{"compound": "HfRh4In2Si", "space_group": "P4/mmm", "system": "+1% biaxial strain in the (001) plane", "method": "DFT (PBEsol)", "theoretical band gap [eV]": 0.00}
{"compound": "C18H12ClN3O3", "space_group": "#2", "method": "DFT-LDA", "remark": "doubtful: it includes the strain energy of another functional's geometry", "enthalpy of formation [eV/atom]": -0.17}
{"compound": "Mo2Se4Te2V", "space_group": "#156", "system": "at the lattice parameters of NbMo2Se4Te2", "method": "HSE06 hybrid DFT", "magnetic moment per atom [μ_B/atom]": 0.11}
{"compound": "SSeTi", "space_group": "#24", "method": "WC", "theoretical band gap [eV]": 0.92}